At the PBE0-D3(BJ) level, the gas-phase reaction WOCl4(OMe2) → WOCl4 + Me2O shows a W-O distance to the leaving ligand in the reactant of 2.441 Å, a total Wiberg-Mayer bond order to the leaving ligand of 0.17, a relaxed force constant of the bond that breaks of 44 N/m, a Bader charge on the leaving ligand in the reactant of 0.04 e and an electronic dissociation energy to unrelaxed fragments of 89 kJ/mol.
At the PBE0-D3(BJ) level, the gas-phase reaction WF5(OEt) → WF5 + OEt shows a W-O distance to the leaving ligand in the reactant of 1.807 Å, a total Wiberg-Mayer bond order to the leaving ligand of 1.14, a relaxed force constant of the bond that breaks of 518 N/m, a Bader charge on the leaving ligand in the reactant of -0.37 e and an electronic dissociation energy to unrelaxed fragments of 501 kJ/mol.
At the PBE0-D3(BJ) level, the gas-phase reaction W(OMe)6 → W(OMe)5 + OMe shows a W-O distance to the leaving ligand in the reactant of 1.907 Å, a total Wiberg-Mayer bond order to the leaving ligand of 0.82, a relaxed force constant of the bond that breaks of 315 N/m, a Bader charge on the leaving ligand in the reactant of -0.55 e and an electronic dissociation energy to unrelaxed fragments of 429 kJ/mol.